Computed values

- gaseous NI⁻, quartet, in loosely held pieces, anion of: nitrogen monoiodide: ωB97X-D3(BJ) N-I internuclear distance 3.095 Å
- gaseous NI: PBE0-D3(BJ) central-atom-to-ligand N-I distance 1.953 Å, intrinsic atomic orbital charge on the central N -0.39 e, net atomic charge of the central nitrogen atom by Bader partitioning -0.42 e
- gaseous NI2⁺, triplet, cation of: nitrogen diiodide: ωB97X-D3(BJ) (remark: a ground state's spin is unsure) N–I interatomic distance (central atom to ligand) 1.904 Å, θ_I-N-I 145 °